marcasite-type osmium diphosphide in Pnnm (under uniaxial strain of +1.6% in the [010] direction, other dimensions fixed) was studied in PBE (remark: doubtful), where its one-third of the trace of the high-frequency dielectric tensor equals 18.26 and its isotropically averaged refractive index n(λ → ∞) equals 4.273. Within r²SCAN, Ba2FeNbO6 (barium iron niobate) in P4/mmm (ordered P4/mmm structure with 67% unlike-atom pairs) is found to have a theoretical E_gap of 0.0 eV. Within PBE, CrTi6C4Al in P-6m2 is found to have a theoretical E_gap of 0.0 eV. Within LDA, Ga2AsSb in R3m is found to have a ΔEf of -0.2 eV atom⁻¹.